First-principles data

NaRhZrO4 (#74), point defect H_{i} by r²SCAN with HSE06 band edges => unpaired-electron count n_unp at a net charge of +1 0.00, unpaired-electron count n_unp at a net charge of 0 1, unpaired-electron count n_unp at a net charge of -1 0.00
sulvanite Cu3NbS4 (#215), point defect Cu_{i} by r²SCAN with HSE06 band edges => unpaired-electron count n_unp at a net charge of +1 0.00, unpaired-electron count n_unp at a net charge of 0 1
Ag2VO2(AsO4) (#2), point defect Va_{V} by r²SCAN with HSE06 band edges (remark: further charges may be stable) => unpaired-electron count n_unp at a net charge of +1 0.00, unpaired-electron count n_unp at a net charge of 0 1, unpaired-electron count n_unp at a net charge of -1 2, unpaired-electron count n_unp at a net charge of -3 2, unpaired-electron count n_unp at a net charge of -4 1, unpaired-electron count n_unp at a net charge of -5 0.00
CaGe2O5 (#55), point defect Sb_{Ge}, site 4e at 0 0 0.25 by r²SCAN with HSE06 band edges (remark: further charges may be stable) => unpaired-electron count n_unp at a net charge of +1 0.00, unpaired-electron count n_unp at a net charge of 0 1
Al2Sn(BO3)2F2 (#141), point defect Cl_{O}, site 32i at 0.1 0.13 0.72 by r²SCAN with HSE06 band edges => unpaired-electron count n_unp at a net charge of +1 0.00, unpaired-electron count n_unp at a net charge of 0 1, unpaired-electron count n_unp at a net charge of -1 0.00
RbCdCl3 (#62), point defect Rb_{i} by r²SCAN+rVV10 with HSE06 band edges (remark: further charges may be stable) => unpaired-electron count n_unp at a net charge of +1 0.00, unpaired-electron count n_unp at a net charge of 0 1
BaHf(BO3)2 (#167), point defect Be_{B} by r²SCAN with HSE06 band edges (remark: further charges may be stable) => unpaired-electron count n_unp at a net charge of +2 1, unpaired-electron count n_unp at a net charge of 0 1, unpaired-electron count n_unp at a net charge of -1 0.00
scheelite-type CaSeO4, point defect Co_{Ca} by r²SCAN with HSE06 band edges (remark: further charges may be stable) => unpaired-electron count n_unp at a net charge of +3 4, unpaired-electron count n_unp at a net charge of +1 4, unpaired-electron count n_unp at a net charge of 0 3, unpaired-electron count n_unp at a net charge of -2 3, unpaired-electron count n_unp at a net charge of -3 4
ZnSeO3 (Pnma), Cl on O's site, site 8d at 0.19 0.08 0.37 by r²SCAN with HSE06 band edges => unpaired-electron count n_unp at a net charge of +1 0.00, unpaired-electron count n_unp at a net charge of 0 1, unpaired-electron count n_unp at a net charge of -1 0.00
Sc2TeSe2 (#71), point defect Te_{i} by r²SCAN+rVV10 with HSE06 band edges => unpaired-electron count n_unp at a net charge of 0 0.00, unpaired-electron count n_unp at a net charge of -1 1, unpaired-electron count n_unp at a net charge of -2 0.00
6H-perovskite Ba3MgSb2O9, point defect K_{Ba}, site 4f at 1/3 2/3 0.09 by r²SCAN with HSE06 band edges (remark: further charges may be stable) => unpaired-electron count n_unp at a net charge of 0 1, unpaired-electron count n_unp at a net charge of -1 0.00
Zn4V2O9 (#4), point defect Cl_{O}, site 2a at 0.01 0.18 0.08 by r²SCAN with HSE06 band edges => unpaired-electron count n_unp at a net charge of +1 0.00, unpaired-electron count n_unp at a net charge of 0 1
AgGaSiS4 (I-4), Ga on Ag's site by r²SCAN with HSE06 band edges => unpaired-electron count n_unp at a net charge of +2 0.00, unpaired-electron count n_unp at a net charge of +1 1, unpaired-electron count n_unp at a net charge of 0 0.00, unpaired-electron count n_unp at a net charge of -2 0.00
Ga2TeS2 (#109), point defect Te_{i} by r²SCAN+rVV10 with HSE06 band edges (remark: further charges may be stable) => unpaired-electron count n_unp at a net charge of +2 0.00, unpaired-electron count n_unp at a net charge of 0 0.00, unpaired-electron count n_unp at a net charge of -1 1, unpaired-electron count n_unp at a net charge of -2 0.00
monoclinic LaTaO4 (P21/c), interstitial Ta by r²SCAN with HSE06 band edges (remark: further charges may be stable) => unpaired-electron count n_unp at a net charge of +5 0.00, unpaired-electron count n_unp at a net charge of +3 0.00, unpaired-electron count n_unp at a net charge of +2 1, unpaired-electron count n_unp at a net charge of +1 0.00
cubic antiperovskite Sr3SnO, point defect Sn_{O} by r²SCAN+rVV10 with HSE06 band edges (remark: further charges may be stable) => unpaired-electron count n_unp at a net charge of -1 1
beta-Si3N4, point defect B_{i} by r²SCAN with HSE06 band edges (remark: further charges may be stable) => unpaired-electron count n_unp at a net charge of -3 0.00
chalcopyrite Ga0.5Al0.5As (#122), point defect As_{Ga} by r²SCAN with HSE06 band edges (remark: further charges may be stable) => unpaired-electron count n_unp at a net charge of +2 0.00, unpaired-electron count n_unp at a net charge of +1 1, unpaired-electron count n_unp at a net charge of 0 0.00
pyrite-type ZnO2, point defect N_{O} by r²SCAN with HSE06 band edges => unpaired-electron count n_unp at a net charge of +1 0.00, unpaired-electron count n_unp at a net charge of 0 1, unpaired-electron count n_unp at a net charge of -1 0.00
AgAlP2S6 (#43), point defect As_{S}, site 16b at 0.01 0.28 0.84 by r²SCAN with HSE06 band edges => unpaired-electron count n_unp at a net charge of +1 0.00, unpaired-electron count n_unp at a net charge of 0 1, unpaired-electron count n_unp at a net charge of -1 0.00
Al2CS (#115), point defect S_{i} by r²SCAN with HSE06 band edges (remark: further charges may be stable) => unpaired-electron count n_unp at a net charge of +1 1
K3Nd(PO4)2 (#11), point defect V_{O}, site 2e at 0.94 0.25 0.9 by r²SCAN with HSE06 band edges (remark: further charges may be stable; The perfect crystal gains by a distortion that a defect or a carrier set off in another calculation, so it is probably unstable at 0 K, and these numbers are for the undistorted form) => unpaired-electron count n_unp at a net charge of +2 0.00, unpaired-electron count n_unp at a net charge of +1 1, unpaired-electron count n_unp at a net charge of 0 0.00
AgMg2InTe4 (I-42m), Fe on Mg's site by r²SCAN+rVV10 with HSE06 band edges => unpaired-electron count n_unp at a net charge of +1 5, unpaired-electron count n_unp at a net charge of 0 4, unpaired-electron count n_unp at a net charge of -1 3
ScSbSe3 (#11), point defect Zr_{Sc} by r²SCAN+rVV10 with HSE06 band edges => unpaired-electron count n_unp at a net charge of +1 0.00, unpaired-electron count n_unp at a net charge of 0 1, unpaired-electron count n_unp at a net charge of -1 0.00, unpaired-electron count n_unp at a net charge of -2 1